Crystal, Symmetry, Functional, Result
Ni2PdPt3Sb6, R-3, MACE-MPA-0 (machine-learned potential), "isotropic shear modulus μ (Hill approximation) 37.84 GPa; E_VRH 102.0 GPa; maximum phonon frequency at Γ (simulation cell) 205.2 cm⁻¹; E_mix (ref. NiPtSb2 and PdPtSb2, both P-3m1) 6.472 meV per atom; polycrystalline Poisson's ratio ν (Hill average) 0.348; polycrystalline longitudinal sound velocity 3.918 km s⁻¹"
La2Co2PbSi, "P4mm, #99", MACE-MPA-0 (machine-learned potential), isotropic shear modulus μ (Hill approximation) 31.09 GPa; E_VRH 79.33 GPa; elastic constant C11 109.0 GPa; elastic constant C12 34.69 GPa; elastic constant C13 37.73 GPa; elastic constant C33 93.38 GPa
defect chalcopyrite ZnGa2Te4, I-4, GGA-PBEsol, isotropic shear modulus μ (Hill approximation) 21.56 GPa; E_VRH 53.60 GPa; elastic constant C11 52.55 GPa; elastic constant C12 23.98 GPa; elastic constant C13 26.24 GPa; elastic constant C33 55.09 GPa
W2GaSi3, "P4mm, #99", PET-OMat-S (machine-learned potential), isotropic shear modulus μ (Hill approximation) 129.5 GPa; E_VRH 317.8 GPa; elastic constant C11 297.6 GPa; elastic constant C12 170.4 GPa; elastic constant C13 111.8 GPa; elastic constant C33 361.8 GPa